Simulation summary

formula  system  method  remark  E_seg relative to the most stable site in bulk Mo (negative if bound) [eV]
interstitial O at the asymmetric 61.9° grain boundary (1 -5 5)/(-7 -1 1) (Σ17) in bcc Mo  site ranked 7 of 60 from the most stable by a learned potential, 0.71 solute atoms per nm²  RPBE  not checked against measurements; the solute changed the boundary's structure  -2.13